Compound; Symmetry; Case; Functional; Result
BaRhAg2In4; R-3m; -; PBEsol; lowest optical phonon at the zone centre (negative if imaginary) 50.64 cm⁻¹
Ge₂Si₇C; R3m; (112̄0) slab, 7.5 Å thick film; HSE06; work function 4.60 eV
Mn₄CoNi₁₅; P4/mmm; Cu_Mn (site 1 of 2), 25% Cu-doped; HSE06; "density of states within about 0.4 eV of the Fermi level 0.323 states/eV per atom; spin polarisation near the Fermi level -30.73 %; net spin moment of the cell 24.02 μB; largest spin moment on one atom 3.905 μB"
ScWCr₄; F4̄3m; -; r2SCAN+rVV10; density of states within about 0.4 eV of the Fermi level 0.632 states/eV per atom
ZrMn₆AlSn₅; P6̄m2; -; SOGGA; "density of states within about 0.4 eV of the Fermi level 0.617 states/eV per atom; spin polarisation near the Fermi level 6.55 %; largest spin moment on one atom 2.189 μB"
Cu₆InO₈; Fm3̄m; -; SevenNet-l3i5 (machine-learned potential); bulk modulus 140 GPa
ordered Ge₀.₅Si₀.₅O₂; Pmmm; F_O (next to 3 Ge), site fraction 1/32; mBEEF; "computed widest gap near the Fermi level 3.200 eV; computed gap between filled and empty levels 0.000 eV"
K₂ZnO₂; Ibam; Ag_K, site fraction 1/12; r2SCAN; "lattice constant a 6.043 Å; lattice constant b 10.14 Å; lattice constant c 5.413 Å; mean distance from the doped site to its 10 nearest neighbours 2.856 Å; change in volume per atom -0.645 %"